Calculated properties

- Li6AsPS2Se6 (space group Cm, #8): vdW-DF-cx (remark: doubtful: it includes the strain energy of another functional's geometry) alloy formation enthalpy from the Cm parent compounds Li3PSSe3 and Li3AsSSe3 0.772 meV/atom